Computed values

r2SCAN+rVV10 predicts that thallium lanthanum cerium selenide (Tl2LaCeSe4) (No. 10) has an electron band mass of 8.20 m₀.